We ran r2SCAN+U+rVV10, with HSE06's ε∞ on Cu(BF4)F (space group P21/c) and found that its static dielectric constant is 4.2.
When Al9 C10 Mg5 Y1 (space group P1, #1) is calculated with r2SCANh, the static dielectric constant is 22.2.
We ran r2SCAN on Ag3In2AlO6 (space group C2/m) and found that its static dielectric constant is 9.0.
When HoGeF7 (space group P21/c) is calculated with r2SCAN0, the static dielectric constant is 6.0.
We ran r2SCAN+U, with HSE06's ε∞ on Na2CuZrO4 (space group C2/m) and found that its static dielectric constant is 14.7.
When CaYTa2O3N3 (space group R3) is calculated with HSE06, the static dielectric constant is 111.6.
When MnTi2O6 (space group Pnnm) is calculated with r2SCAN, with HSE06's ε∞, the static dielectric constant is 81.6.
When Ga1 N6 Pa3 (space group Cmc21, #36) is calculated with r2SCANh, the static dielectric constant is 33.9.
We ran r2SCANh on Ba1 O4 Tl2 (space group I4/m, #87) and found that its static dielectric constant is 15.1.
We ran r2SCANh on InSbO3 (space group Pnma) and found that its static dielectric constant is 19.3.
We ran PBEsol+U on MnNb2O6 (space group Pbcn) and found that its static dielectric constant is 23.9. In experiments on it, the static permittivity is 20.9 (ceramic, at 6.8 GHz).
When As1 H3 Si6 (space group Cmc21, #36) is calculated with HSEsol, the static dielectric constant is 9.6.
We ran r2SCAN on Al2 O13 Si2 Ti3 (space group P312, #149) and found that its static dielectric constant is 25.4.
We ran r2SCAN on Na3 O24 Rh5 Sm5 Ta3 (space group P21/m, #11) and found that its static dielectric constant is 31.6.
When Sb3O3(BO3) (space group P-1) is calculated with HSE06, the static dielectric constant is 14.5.
When beta-Cu2V2O7 (space group C2/c) is calculated with r2SCAN+U, with HSE06's ε∞, the static dielectric constant is 8.7.
We ran r2SCANh on Ga1 Sb1 Si1 (space group P41212, #92) and found that its static dielectric constant is 12.7.
We ran r2SCAN on magnesium molybdate (space group C2/m, #12) and found that its static dielectric constant is 4.4.
We ran r2SCAN+U, with HSE06's ε∞ on delafossite CuFeO2 (space group R-3m) and found that its static dielectric constant is 13.7.
We ran r2SCAN on B4 Ba5 F2 O10 (space group C2/c, #15) and found that its static dielectric constant is 12.4.
We ran r2SCANh on vanadium pentoxide (space group P21/c, #14) and found that its static dielectric constant is 24.8. Experiment gives V2O5 (Pmmn) a static permittivity of 13.84.
We ran r2SCANh on Hg2 S5 Zn3 (space group Imm2, #44) and found that its static dielectric constant is 12.2.
We ran r2SCAN on O12 Si5 Ti1 (space group C2, #5) and found that its static dielectric constant is 4.9.
We ran r2SCAN on lithium metavanadate (space group R3c, #161) and found that its static dielectric constant is 19.1. Measurements on LiVO3 (C2/c) find a static permittivity of 20 (single crystal, along Z).